| Compound | Space group | System | Method | Remark | p-orbital spin population in the atom's PAW sphere [electrons] |
|---|---|---|---|---|---|
| GaN | - | In atom occupying a Ga lattice site next to a Li atom occupying a Ga lattice site (In_Ga–Li_Ga), charge -1, spin 1/2, about Cs symmetry, nucleus: N with 3 Ga at 1.94 Å and 1 Li at 2.36 Å, with the most spin | HSE06 | - | 0.511 |
| AlN | - | Be atom occupying an Al lattice site next to an Al vacancy (Be_Al–V_Al), charge -1, spin 3/2, about Cs symmetry, nucleus: N with 3 Al at 1.87 Å, 3.44 Å from the atom with the most spin | HSE06 | a state with opposed spins is lower; the ground state is unsure | 0.487 |
| beta-Ga2O3 | C2/m | Be on Ga's site next to Si on Ga's site, charge +1, spin 1/2, on the Ga site with 4 O at a mean 1.84 Å and the Ga site with 4 O at a mean 1.84 Å, about Cs symmetry, nucleus: O with 1 Be at 2.04 Å and 2 Ga at 2.06 Å, with the most spin | HSE06 | - | 0.726 |
| monoclinic HfO2 | P21/c | La on Hf's site next to W on Hf's site, charge -1, spin 1, about C1 symmetry, nucleus: O with 2 Hf at 2.05 to 2.09 Å and 1 W at 2.08 Å, 2.08 Å from the atom with the most spin | HSE06 | - | 0.021 |
| monoclinic ZrO2 | P21/c, monoclinic | C atom occupying an O lattice site next to a Hf atom occupying a Zr lattice site (C_O–Hf_Zr), charge -1, spin 1/2, on the O site with 4 Zr at a mean 2.21 Å, about C1 symmetry, nucleus: O with 1 Hf at 2.15 Å and 3 Zr at 2.19 to 2.26 Å, 2.69 Å from the atom with the most spin | HSE06 | this charge is never the stable one | 0.021 |
| theta-Al2O3 | - | Hf atom occupying an Al lattice site (Hf_Al), charge 0, spin 1/2, on the Al site with 6 O at a mean 1.93 Å, about Cs symmetry, nucleus: O with 2 Al at 1.76 to 1.81 Å and 1 Hf at 2.04 Å, 2.04 Å from the atom with the most spin, mean of 2 alike | HSE06 | - | 0.026 |
| quartz (SiO2) | P3221, trigonal | Al atom occupying a Si lattice site next to Na in an interstitial position (Al_Si–Na_i), charge -1, spin 1/2, about C1 symmetry, nucleus: O with 2 Si at 1.59 to 1.73 Å and 1 Na at 2.43 Å, 1.73 Å from the atom with the most spin | HSE06 | this charge is never the stable one | 0.010 |
| beta-Si3N4 | - | O atom occupying a N lattice site next to antisite Si on the N sublattice (O_N–Si_N), charge -1, spin 1/2, on the N site with 3 Si at a mean 1.74 Å and the N site with 3 Si at a mean 1.74 Å, about C1 symmetry, nucleus: N with 3 Si at 1.65 to 1.75 Å, 1.75 Å from the atom with the most spin | HSE06 | - | 0.019 |
| anatase (TiO2) | - | Co atom occupying a Ti lattice site (Co_Ti), charge -1, spin 2, about Cs symmetry, nucleus: O with 2 Ti at 1.87 to 1.94 Å and 1 Co at 2.02 Å, 2.02 Å from the atom with the most spin | HSE06 | - | 0.069 |